interstitial H in amorphous In-W oxide (In:W = 14:1), 156-atom sample no. 6; DD-PBE0 + transition-state theory with r2SCAN prefactors (remark: a learned potential made the glass; the activation energy is too high, to judge by measurements on In-Ga-Zn oxides); lg(D / cm² s⁻¹) at 100 °C for q = +1: -20.9; lg(D / cm² s⁻¹) at 200 °C for q = +1: -16.8; lg(D / cm² s⁻¹) at 300 °C for q = +1: -14.2; lg(D / cm² s⁻¹) at 400 °C for q = +1: -12.3
interstitial H in amorphous In-Hf oxide (In:Hf = 5:1), 155-atom sample no. 5; r2SCAN + transition-state theory (remark: a learned potential made the glass; the activation energy is too high, to judge by measurements on In-Ga-Zn oxides); lg(D / cm² s⁻¹) at 100 °C for q = +1: -14.4; lg(D / cm² s⁻¹) at 200 °C for q = +1: -11.8; lg(D / cm² s⁻¹) at 300 °C for q = +1: -10.1; lg(D / cm² s⁻¹) at 400 °C for q = +1: -8.9